| compound | space group | method | volume [Å3/atom] |
|---|---|---|---|
| GeNi<sub>5</sub> | #12 | PET-OMat-S (machine-learned potential) | 11 |
| Mo<sub>3</sub>NbTa<sub>2</sub> | #166 | LDA | 17 |